DFT results

NaAlSnP2 (space group R3m), (10-17) surface by r²SCAN+rVV10 → surface energy γ 0.8 J/m^2
NaSnP (space group P6_3mc, no. 186), (0001)-oriented surface by r2SCAN → surface energy γ 0.5 J/m^2
Cd2GeS4 (space group I-4, no. 82), (213)-oriented surface by r2SCAN → surface energy γ 0.6 J/m^2
LiMgMnIn13GaAs16 (space group P1, no. 1), (01-1)-oriented surface by r²SCAN+rVV10 → surface energy γ 0.7 J/m^2
TiPd3 (space group P6_3/mmc, no. 194), (10-13)-oriented surface by r2SCAN → surface energy γ 1.9 J/m^2
HfZrC (space group F-43m, no. 216), (311)-oriented surface by r2SCAN → surface energy γ 2.4 J/m^2
Li2PbTeO6 (space group Pnn2, no. 34), (213)-oriented surface by r²SCAN+rVV10 (remark: may be polar) → surface energy γ 1.2 J/m^2
Zr5N6 (space group P6_3/mmc, no. 194), (11-23)-oriented surface by r2SCAN → surface energy γ 2.1 J/m^2
Cs2Sc3O2N2 (space group P2_1/m, no. 11), (001)-oriented surface by r2SCAN → surface energy γ 0.0 J/m^2
Ca4Cu2Te3 (space group P-3m1), (01-13) surface by PBEsol → surface energy γ 0.5 J/m^2
Gd3GaO6 (space group Cmc21), (131) surface by r2SCAN → surface energy γ 1.3 J/m^2
Ir6BeGa4Si (space group P4mm, no. 99), (106)-oriented surface by r2SCAN → surface energy γ 1.4 J/m^2
K2NH2 (space group C2, no. 5), (112)-oriented surface by r²SCAN+rVV10 (remark: perhaps lowered by a distortion) → surface energy γ 0.1 J/m^2
Ga2SiS2 (space group P-3m1), (01-19) surface by r²SCAN+D4 (remark: may be polar) → surface energy γ 0.9 J/m^2
NdFe2Si2 (space group I4/mmm), (104) surface by r2SCAN → surface energy γ 1.6 J/m^2
Pb10Ir6O27 (space group R3m, no. 160), (01-12)-oriented surface by r2SCAN → surface energy γ 0.9 J/m^2